diffusion of the pair of substitutional As and a vacancy on Si sites along the Σ5 (310)[001] symmetric tilt grain boundary in diamond-cubic Si, charge 0 by HSE06 (remark: not checked against measurements) -> defect formation energy difference ΔEf (segregated minus in bulk Si, negative if bound) -1.13 eV